Computed values

## amorphous Ga-Zn oxide (Ga:Zn = 2:1), O atom (bonded to 2 Ga and 2 Zn; 3.04 Å from the defect) at an O vacancy (charge 0; the missing O was bonded to 3 Ga; nearest metals Ga at 1.5 Å, Ga at 1.9 Å, Ga at 2.2 Å, Ga at 3.1 Å and Zn at 3.4 Å)
r2SCAN results
remark: such values missed their lab check; a learned potential made the glass; includes a lasting rearrangement of the glass
¹⁷O quadrupolar coupling constant C_Q: 3.50 MHz
η (EFG): 0.28

## amorphous indium zinc oxide with an atomic In:Zn ratio of 2:1, O atom (bonded to 3 In and 2 Zn; 2.79 Å from the defect) at an O vacancy (charge +2; the missing O was bonded to 3 In; nearest metals In at 1.9 Å, In at 2.2 Å, In at 2.5 Å, In at 3.0 Å and In at 3.2 Å)
HSE06 on r²SCAN geometries results
remark: such values missed their lab check; a learned potential made the glass
¹⁷O quadrupolar coupling constant C_Q: -2.25 MHz

## a-In–Ga–Zn–O with cation ratio In:Ga:Zn = 3:1:1, O atom (bonded to 2 In, 1 Ga and 1 Zn; 3.11 Å from the defect) at an O vacancy (charge 0; the missing O was bonded to 2 In and 2 Zn; nearest metals Zn at 1.4 Å, Zn at 1.5 Å, In at 2.4 Å, In at 2.6 Å and Zn at 3.6 Å)
HSE06 on r²SCAN geometries results
remark: such values missed their lab check; a learned potential made the glass
¹⁷O quadrupolar coupling constant C_Q: 2.95 MHz

## a-In–Ga–Zn–O with cation ratio In:Ga:Zn = 1:3:6, O atom (bonded to 3 Ga; 2.90 Å from the defect) at interstitial H (charge +1; as a hydroxyl; nearest metals Ga at 2.4 Å, Ga at 2.5 Å, Zn at 2.6 Å, Zn at 2.7 Å and Ga at 2.9 Å)
r2SCAN results
remark: such values missed their lab check; a learned potential made the glass
¹⁷O quadrupolar coupling constant C_Q: 4.95 MHz
η (EFG): 0.50

## amorphous indium zinc oxide with an atomic In:Zn ratio of 1:5, O atom (bonded to 2 In and 2 Zn; 3.12 Å from the defect) at two interstitial H from a split H2 (charge 0; as one H on metal and a hydroxyl; the metals nearest to either H are Zn at 1.7 Å, Zn at 1.7 Å, Zn at 2.3 Å, Zn at 2.4 Å and Zn at 2.6 Å)
HSE06 on r²SCAN geometries results
remark: such values missed their lab check; a learned potential made the glass
¹⁷O quadrupolar coupling constant C_Q: 2.63 MHz

## amorphous Ga2O3, O atom (bonded to 3 Ga; 3.03 Å from the defect) at an O vacancy holding two H (charge +2; as one H on metal and a hydroxyl; the missing O was bonded to 3 Ga; nearest metals Ga at 1.8 Å, Ga at 1.8 Å, Ga at 2.3 Å, Ga at 2.9 Å and Ga at 3.3 Å)
HSE06 on r²SCAN geometries results
remark: such values missed their lab check; a learned potential made the glass
¹⁷O quadrupolar coupling constant C_Q: 5.64 MHz

## amorphous In-Ga-Zn oxide (In:Ga:Zn = 2:3:1), O atom (bonded to 1 In and 2 Ga; 3.74 Å from the defect) at an O vacancy holding two H (charge 0; as two H on metals; the missing O was bonded to 2 In and 2 Ga; nearest metals Ga at 2.2 Å, In at 2.3 Å, In at 2.4 Å, Ga at 2.5 Å and In at 3.4 Å)
r2SCAN results
remark: such values missed their lab check; a learned potential made the glass
¹⁷O quadrupolar coupling constant C_Q: 5.69 MHz
η (EFG): 0.63

## a-In–Ga–Zn–O with cation ratio In:Ga:Zn = 2:1:3, O atom (bonded to 2 In and 2 Zn at 1.88 to 2.35 Å), pristine structure from quench run 4
LAK on r²SCAN geometries results
remark: such values missed their lab check; a learned potential made the glass
¹⁷O quadrupolar coupling constant C_Q: 2.24 MHz

## amorphous indium zinc oxide with an atomic In:Zn ratio of 1:2, O atom (bonded to 1 In and 4 Zn; 3.12 Å from the defect) at interstitial H (charge -1; as H on metal; nearest metals Zn at 1.6 Å, Zn at 1.7 Å, In at 2.8 Å, Zn at 2.8 Å and Zn at 3.3 Å)
LAK on r²SCAN geometries results
remark: such values missed their lab check; a learned potential made the glass; usually not the lowest form at this charge
¹⁷O quadrupolar coupling constant C_Q: 2.58 MHz

## a-In–Ga–Zn–O with cation ratio In:Ga:Zn = 5:1:3, O atom (bonded to 4 In; 2.67 Å from the defect) at interstitial H (charge +1; as a hydroxyl; nearest metals Zn at 2.6 Å, In at 2.6 Å, In at 2.7 Å, In at 2.7 Å and In at 2.8 Å)
LAK on r²SCAN geometries results
remark: such values missed their lab check; a learned potential made the glass
¹⁷O quadrupolar coupling constant C_Q: -1.17 MHz

## a-In–Ga–Zn–O with cation ratio In:Ga:Zn = 3:2:1, O atom (bonded to 1 In, 1 Ga and 1 Zn at 1.82 to 2.10 Å), pristine structure from quench run 7
r²SCAN with semicore states results
remark: such values missed their lab check; a learned potential made the glass
¹⁷O quadrupolar coupling constant C_Q: 4.65 MHz

## a-In–Ga–Zn–O with cation ratio In:Ga:Zn = 1:3:2, O atom (bonded to 2 Ga and 1 Zn at 1.83 to 1.95 Å), pristine structure from quench run 6
r²SCAN with semicore states results
remark: such values missed their lab check; a learned potential made the glass
¹⁷O quadrupolar coupling constant C_Q: 5.68 MHz